{"formula": "Mo/o-Hf0.5Zr0.5O2/Mo stack in short circuit ((001)-oriented Pca2_1 film, (110)-oriented metal)", "case": "8 cation planes thick, ordered alloy, bcc Mo strained to fit the film, abrupt single-domain model, polarization counted from cubic fluorite, with 1/2 F added for each outermost cation at its top interface, at the bottom electrode", "xc": "PBEsol with a finer k-mesh on r²SCAN+rVV10 geometries", "remark": "the same calculation in r2SCAN+rVV10 missed its lab check; includes any change in the interface's bonding", "switching-induced shift of the electron injection barrier (P away from minus toward the electrode) [eV]": -0.01}